C3Ga2Ti5 (No. 166) was studied in r2SCAN, where its formation energy from the elements equals -0.90 eV/atom.
Au2Ca2O8Sr3 (No. 69) was studied in r2SCAN, where its mass per unit volume equals 6.70 g/cm³, its energy above the convex hull of competing phases equals 35 meV atom⁻¹ and its E_coh equals 4.82 eV/atom.
Br2F2NaSb (No. 2) was studied in r²SCAN, on the structure from r²SCAN, of the electrons alone, at long wavelengths, where its index of refraction computed with r²SCAN equals 1.884 and its r2SCAN birefringence equals 0.416.
HLi2N (No. 62) was studied in r2SCAN, where its ⁷Li nuclear quadrupole resonance frequency equals 0.197 MHz and its ⁷Li QCC equals 0.394 MHz.
Within PBEsol, Pb2CdAuO6 (Cmmm) is found to have a formation energy from the elements of -0.81 eV/atom.
HfN2Sr (No. 129) was studied in HSE06, where its net magnetic moment μ equals 0.00 Bohr magnetons per atom.
Within r²SCAN with the coupling to phonons, InLi2Rh (No. 216) is found to have an electronic heat capacity coefficient γ_el (r2SCAN functional) of 3.98 mJ/(mol K²).
Within HSE06+D3, GePtS3 (No. 51) is found to have a volume of 20.4 A^3/atom.
BiCaIO2 (No. 63) was studied in HSE06, where its ε_s equals 16.9.
C6CaLi2P (No. 156) was studied in r²SCAN+rVV10, where its mass per unit volume equals 2.15 g/cm³, its energy above the convex hull of competing phases equals 34 meV atom⁻¹, its E_coh equals 5.87 eV/atom and its N(E_F) equals 0.16 per eV per atom.
Within PBE with independent particles and HSE06's gap, at 589 nm, Cl2IK (No. 194) (gap: HSE06, wavelength: 589, thickness: 500) is found to have a real part of the complex refractive index at 589 nm of 1.84 and a Δn(589 nm) of 0.843.
Within r2SCAN, CNNaO (No. 160) is found to have an electronic dielectric constant of 2.14, a lowest zone-centre optical mode frequency of 123 cm⁻¹ and a highest Γ-point phonon frequency including LO–TO splitting of 2342 cm⁻¹.
Within r²SCAN+rVV10, Cu2Se (No. 96) is found to have a principal component of the electric field gradient at the copper nucleus of -1.77 10²¹ V/m², an asymmetry parameter of the electric field gradient at the copper site of 0.87, a ⁶³Cu NQR frequency of 5.26 MHz and a C_Q(⁶³Cu) of 9.40 MHz.
Within r2SCAN, GeO4Ti (No. 119) is found to have an ε_s of 16.7.
ZrSiSe4 (Cmc21) was studied in r²SCAN+rVV10, where its formation energy from the elements equals -0.92 eV/atom.
Within HSE06+D3, BrH2Li2N (No. 6) is found to have a calculated smallest valence-to-conduction band separation at the same k-point of 5.50 eV and a mass per unit volume of 2.56 g/cm³.